Calculated properties

| Formula | Case | Functional | Remark | Result |
|---|---|---|---|---|
| bare monoclinic ZrO2(-111) | surface Zr atom (bonded to 6 O, and to S of the adsorbate; 1.3 Å below the adsorbate-free surface's top heavy atom) beside reacted BuSH (split into C4H9S (on Zr) and H (on O)), coverage 0.75 per nm² | r2SCAN ΔSCF on r2SCAN+rVV10 geometries | its lab check passed, but had no case like this; other products may be lower; less sure for a transition metal in a compound | Zr 3d5/2 CLS relative to the substrate component -0.24 eV; Zr 3d5/2 XPS shift due to initial-state effects, measured from the substrate's own peak -0.14 eV; final-state (screening) contribution to the Zr 3d5/2 binding energy shift from the substrate line -0.10 eV |
| a-Al2O3 functionalized with OH at 7.2 groups/nm² | Zr atom (bonded to 4 N, and to O of the surface) of intact adsorbed Zr(NEtMe)4, θ = 0.45 nm⁻² | HSE06 ΔSCF on r2SCAN+rVV10 geometries | not checked against measurements; one small patch, and a learned potential made the glass; the surface is metastable, as it has a lower form; at best metastable, as a reacted form is lower; a bond of the surface opens; less sure for a transition metal in a compound | core-level Zr 3d5/2 binding-energy shift (relative to Zr bonded to 4 N in gaseous Zr(NEtMe)4) 0.82 eV |
| TMS-functionalized α-cristobalite SiO2(101) with 2.4 O-TMS and 2.4 OH per nm² | Zr atom (in a molecule with no bond to the surface; bonded to 3 N and 5 C) of intact adsorbed ZrCp(NMe2)3, θ = 0.61 nm⁻² | r2SCAN ΔSCF on r2SCAN+rVV10 geometries | not checked against measurements; one of several forms of this termination; less sure for a transition metal in a compound | Zr 3d5/2 chemical shift relative to Zr bonded to 3 N and 5 C in gaseous cyclopentadienyltris(dimethylamido)zirconium -0.72 eV; initial-state part of the Zr 3d5/2 shift (relative to Zr bonded to 3 N and 5 C in gaseous ZrCp(NMe2)3) -0.12 eV; final-state (screening) part of the Zr 3d5/2 shift (relative to Zr bonded to 3 N and 5 C in gaseous ZrCp(NMe2)3) -0.60 eV |
| H-terminated Ge(100)-(2×1) (one H per dimer atom) | Zr atom (in C6H18N3Zr; bonded to 3 N, and to Ge of the surface) of the adsorbed product of the step Ge-H* + Zr(NMe2)4 → Ge-Zr(NMe2)3* + HNMe2, θ = 0.78 nm⁻² | HSE06 ΔSCF on r2SCAN+rVV10 geometries | not checked against measurements; the product may have lower forms; less sure for a transition metal in a compound | ΔBE(Zr 3d5/2) relative to Zr bonded to 4 N in gas-phase Zr(NMe2)4 -0.20 eV |
| OH/NH-terminated β-Si3N4(0001) with 6.0 OH nm⁻² and 6.0 NH nm⁻² | Zr atom (in C11H24N3Zr; bonded to 3 N and 5 C, and to O of the surface) of reacted ZrCp(NMe2)3 (turned into C11H24N3Zr (with H from the slab, on O)), θ = 0.67 nm⁻² | HSE06 ΔSCF on r2SCAN+rVV10 geometries | not checked against measurements; the surface is metastable, as it has a lower form; other products may be lower; less sure for a transition metal in a compound | Zr 3d5/2 chemical shift relative to Zr bonded to 3 N and 5 C in gaseous cyclopentadienyltris(dimethylamido)zirconium 0.63 eV |
| Si0.5Ge0.5(100)-(2×1):H with one H per dimer atom | Zr atom (in Cl3Zr; bonded to 3 Cl, and to Si of the surface) of the adsorbed product of the step Si-H* + ZrCl4 → Si-ZrCl3* + HCl, θ = 0.82 nm⁻² | HSE06 ΔSCF on r2SCAN+rVV10 geometries | not checked against measurements; one random arrangement of the alloy; the product may have lower forms; less sure, as electrons probably drifted into a level that the hole pulls down; less sure for a transition metal in a compound | XPS chemical shift of Zr 3d5/2 vs. Zr bonded to 4 Cl in ZrCl4(g) -3.16 eV |